First-principles data

When YPt2Si2 in P4/nmm is calculated with PBE, the shear modulus is 38.2 GPa and the Young's modulus is 106 GPa.
We ran r2SCAN on tetragonal CuCo₂O₄ in I4₁/amd and found that its shear modulus is 87 GPa and its Young's modulus is 230 GPa.
We ran PBE on cubic MoC and found that its shear modulus is 153 GPa and its Young's modulus is 399 GPa.
When hexagonal TiCoP in P-62m is calculated with r2SCAN, the shear modulus is 127 GPa and the Young's modulus is 319 GPa.
When trigonal CsMn₂Sb₂ in P-3m1 is calculated with r2SCAN, the shear modulus is 9 GPa and the Young's modulus is 26 GPa.
When hexagonal SrAgBi in P6₃mc is calculated with r2SCAN, the shear modulus is 24 GPa and the Young's modulus is 60 GPa.
We ran r2SCAN on tetragonal La₂AcS₄ in I-42d and found that its shear modulus is 19 GPa and its Young's modulus is 53 GPa.
We ran PBE on TmIr3B2 in P6/mmm and found that its shear modulus is 128.4 GPa and its Young's modulus is 329 GPa.
We ran r2SCAN on tetragonal NiIr₄ in I4/mmm and found that its shear modulus is 202 GPa and its Young's modulus is 506 GPa.
We ran PBE on D019 ZrNi₃ and found that its shear modulus is 70.6 GPa and its Young's modulus is 186 GPa.
We ran PBE on fluorite-type AuGa₂ and found that its shear modulus is 17 GPa and its Young's modulus is 47 GPa.
We ran r²SCAN+rVV10 on monoclinic PbIr₂Se₄ in C2/m and found that its shear modulus is 33.4 GPa and its Young's modulus is 86.7 GPa.
We ran r²SCAN+rVV10 on alpha-CsCl and found that its shear modulus is 13 GPa and its Young's modulus is 32 GPa. In experiments on it, the shear modulus is 10 GPa and the Young's modulus is 25 GPa (cubic, polycrystal, 293 K).
We ran r2SCAN on RhAsSe in Pca21 and found that its shear modulus is 91 GPa and its Young's modulus is 225 GPa.
We ran r²SCAN+rVV10 on monoclinic Tl₂Cd₃PoTe₃ in P2₁/m and found that its shear modulus is 10 GPa and its Young's modulus is 27 GPa.
We ran r2SCAN on orthorhombic MoRhSi in Pnma and found that its shear modulus is 120.4 GPa and its Young's modulus is 312 GPa.
When orthorhombic NbIrSi in Pnma is calculated with r2SCAN, the shear modulus is 134 GPa and the Young's modulus is 343 GPa.
We ran r2SCAN on monoclinic CaLu₂Ag₂S₅ in Cm and found that its shear modulus is 31 GPa and its Young's modulus is 81 GPa.
We ran r²SCAN+rVV10 on orthorhombic Rb₂PdO₂ in Immm and found that its shear modulus is 29 GPa and its Young's modulus is 76 GPa.
When NdTcB2O8 in P1 is calculated with r²SCAN+rVV10, the shear modulus is 25 GPa and the Young's modulus is 63 GPa.
When tetragonal HfSiSe in P4/nmm is calculated with r2SCAN, the shear modulus is 44 GPa and the Young's modulus is 103 GPa.
We ran r2SCAN on Be2B2O5 in C2/c and found that its shear modulus is 36 GPa and its Young's modulus is 94 GPa.
When cubic HfZn in Pm-3m is calculated with r2SCAN, the shear modulus is 55 GPa and the Young's modulus is 143 GPa.
When HfNi2Si3 in I4/mmm is calculated with r2SCAN, the shear modulus is 103.1 GPa and the Young's modulus is 259 GPa.